Computed values

Compound, System, Functional, Remark, Result
"Ca-doped m-HfO2 (P21/c), 3.12 cat% Ca, with 1.56% compensating O vacancies", "lattice-matched to the polar phase's (001) plane under -3% biaxial strain, own minimum-energy orientation, cation disorder from a single Hf31CaO63 SQS", r²SCAN+rVV10, not checked against measurements, "tr(ε^S)/3 (static, relative) 16.2; static ε^S_33 in the film frame, long axis along the normal and twofold axis in the plane 14.3; ε_∞ (mean) 4.57; lowest principal low-frequency permittivity at constant strain, electronic plus ionic 13.9; intermediate principal clamped static permittivity ε^S 16.9; highest principal static relative permittivity at constant strain 17.7"
aqueous cleavage of the Si-O bond of Si(OSiH3)2(SiH3)-OSiH3 (a cluster model of silicon's native oxide) by HF with H3O⁺, associative route in 1 M pre-associated etchant with 3 extra explicit solvent waters, ωB97M-V/SMD//B3LYP-D4, this method missed its lab check, Gibbs free energy barrier at 25 °C (largest rise from the reactants or any preceding minimum) 63.0 kJ/mol; log10 of the Eyring rate constant per bond (s⁻¹) at 25 °C and 1 M preassociated etchant 1.8
CsCl-type RhZn, -, r²SCAN + Boltzmann transport with electron-phonon scattering, this method missed its lab check on Hall coefficients for a constant mean free path, "ordinary Hall coefficient for ω_cτ ≪ 1 at 295 K (R_H < 0 for electrons) 1.55 ×10⁻¹⁰ m³/C; μ_Hall (T = 295 K, e-ph scattering only) 35 cm²/Vs"
bixbyite Y2O3 exposing an adsorbate-free (111) plane, surface Y atom (bonded to 6 O; 1.0 Å below the surface's top heavy atom; one of 4 alike), HSE06 ΔSCF on r²SCAN+rVV10 geometries, "its lab check passed, but had no case like this; its calibration, in a metal, may not carry over; less sure for a transition metal in a compound", "E_B(Y 3d5/2) (E_vac = 0, calibrated to one experimental line) 160.49 eV"
Ba-doped tetragonal (P42/nmc) HfO2 with Ba on 3.12% of cation sites and compensating vacancies on 1.56% of O sites, "lattice-matched to the polar phase's (001) plane under +2% biaxial strain, own minimum-energy orientation, cation disorder from a single Hf31BaO63 SQS", r²SCAN+rVV10, "not checked against measurements; the tetragonal cell is distorted, and is tetragonal only on average", smallest pseudocubic lattice constant 5.043 Å; second-longest pseudocubic lattice parameter 5.119 Å; long-axis lattice parameter of the pseudocubic cell 5.358 Å
Al(C2H5)* → Al* + C2H5* on the Al/Ni-terminated NiAl(110) surface, -, rev-vdW-DF2, this method missed its lab check, "intrinsic activation energy of the surface step, from the adsorbed reactant 1.41 eV"
"cleavage of iodine from surface-bound SiI2CH3, with SiICH3 and I both staying adsorbed, on NbSi2(10-12) terminated by silicon", -, harmonic transition-state theory on RPBE//rev-vdW-DF2, -, log10 of the rate constant of the forward reaction in s⁻¹ at 200 °C 11.3; log10 of the rate constant of the forward reaction in s⁻¹ at 300 °C 11.6; log10 of the rate constant of the forward reaction in s⁻¹ at 400 °C 11.7; base-10 logarithm of the per-site reverse rate constant in s⁻¹ at 300 °C and unit coverages 7.4
a-SiO2 with a surface OH coverage of 4.1 per nm², "reaction CCTBA → Co2(CO)5(C6H10)* + CO (CCTBA = dicobalt hexacarbonyl tert-butylacetylene), surface cell area 1.45 nm²", r²SCAN+rVV10, not checked against measurements; one patch of a glass that a learned potential made; the slab has a lower form, ΔE_rxn (separated reactants → adsorbed products) 0.40 eV; reaction energy from the separated reactants to the separated products 0.64 eV; desorption energy E_des of the gas-phase product 0.25 eV